Simulation summary

O vacancy with added H near the interface of SiO2 on the polar faces of 4H-SiC, depth 0.9 Å from interface 1 into amorphous SiO₂, 4H-SiC Si face (0001) by HSE06 (remark: one site in one model; not checked against measurements) => binding energy (positive if bound) relative to interstitial H 4.1 Å into the amorphous SiO2 (Fermi level at the VBM of 4H-SiC) 0.30 eV, binding energy (positive if bound) relative to interstitial H 4.1 Å into the amorphous SiO2 (Fermi level at mid-gap of 4H-SiC) 1.00 eV